Ru(0001) (clean surface), surface Ru atom (bonded to 9 Ru, and to N of the adsorbate; 0.1 Å above the adsorbate-free surface's top heavy atom; one of 2 alike) beside intact adsorbed NH2, adsorbed at a surface density of 0.99 × 10¹⁴ per cm² by PBEsol ΔSCF on r2SCAN+rVV10 geometries => core-level Ru 3d5/2 binding energy (from the Fermi level, calibrated to one measured line) 279.85 eV, core-level Ru 3d5/2 binding-energy shift (relative to the substrate's own line) -0.15 eV